Crystal & Symmetry & Method & Remark & Energy relative to the composition-weighted average of Mg2Ge2PAs3 and Mg2Ge2PBi3 in their C2 forms [meV/atom] \\
\hline
Mg2Ge2PBiAs2 & C2 & rev-vdW-DF2 & doubtful: it includes the strain energy of another functional's geometry & 11.09 \\